amorphous Ga-Zn oxide (Ga:Zn = 2:1), O atom (bonded to 3 Ga; 3.92 Å from the defect) at interstitial H (charge -1; as a hydroxyl; nearest metals Ga at 2.4 Å, Zn at 2.7 Å, Ga at 2.7 Å, Ga at 3.0 Å and Zn at 3.1 Å) | r²SCAN (remark: not checked against measurements; a learned potential made the glass; metals trap two of the electrons; without the cell's charged background, about 0.2 eV higher per unit of positive charge; with the core hole its sign may differ) | initial-state contribution to the O 1s binding energy shift from the average over O atoms in the defect-free film 0.73 eV | O 1s binding energy shift without final-state effects, relative to the same atom in the absence of the defect 0.09 eV